rMS-RPBEl run on MoTa2Si2C5 (P3m1, trigonal), P3m1 atomic arrangement with 21% mixed pairs (remark: doubtful: it includes the strain energy of another functional's geometry) finished: energy relative to the P3m1 order with 43% unlike pairs = -25.60 meV/atom